First-principles data

Compound  Case  Method  Remark  Ground-state q_Bader(O) [e]  net Bader charge of the core-ionized oxygen atom, core-hole charge included [e]  Adsorbate's uptake of Bader electrons in response to core ionisation (overstates the charge transfer)
clean monoclinic HfO₂(1̄11) slab  O atom (bonded to H and C, and to Hf of the surface; donating an H bond to O) of intact adsorbed EtCOOH, coverage = 0.76/nm2  r2SCAN on r2SCAN+rVV10 geometries  at best metastable, as a reacted form is lower; a bond of the surface opens  -1.22  -0.77  0.29